Simulation summary

## Zr2PtNi2 (space group No. 127)
BEEF-vdW results
electronic DOS in a window of about ±0.4 eV centered on the Fermi energy: 0.715 states/eV per atom

## Zr3Ti5N8 (space group No. 22), C_N (site 2 of 5), 1 in 16
r2SCAN+rVV10 results
substitution energy: 1.69 eV

## HfSTe (space group No. 11), Br_S, 1 in 8
r2SCAN+D3(BJ)-ATM results
substitution energy: 0.60 eV

## In3GaTeSe2S (space group Pm)
HSE06+D3(BJ) results
remark: doubtful: it includes the strain energy of another functional's geometry
enthalpy of formation: -0.56 eV/atom